DFT results

Co₂Fe₂Ni₃ (Cm, #8) | EAM (force field) | G_Hill: 59.88 GPa | E_Hill: 159.5 GPa | Poisson's ratio (Voigt–Reuss–Hill average): 0.332 | polycrystalline longitudinal elastic wave velocity v_l: 5.255 km s⁻¹ | transverse elastic wave velocity in the polycrystal: 2.636 km s⁻¹ | Debye characteristic temperature from elastic data: 393.8 K
TiTa₃Co₇Cu (P3m1, #156) | EAM (force field) | G_Hill: 61.60 GPa | E_Hill: 165.8 GPa | C11: 273.4 GPa | C12: 134.1 GPa | C13: 129.3 GPa | C33: 284.3 GPa
WFeIr2 (P4/mmm) | MACE-MPA-0 (machine-learned potential) | G_Hill: 194.0 GPa | E_Hill: 482.2 GPa | C11: 529.4 GPa | C12: 220.0 GPa | C13: 202.1 GPa | C33: 507.6 GPa
Co3Pt2Cu2 (C2/m) | MACE-MPA-0 (machine-learned potential) | G_Hill: 63.29 GPa | E_Hill: 170.0 GPa | Poisson's ratio (Voigt–Reuss–Hill average): 0.343 | polycrystalline longitudinal elastic wave velocity v_l: 4.543 km s⁻¹ | transverse elastic wave velocity in the polycrystal: 2.221 km s⁻¹ | Debye characteristic temperature from elastic data: 317.2 K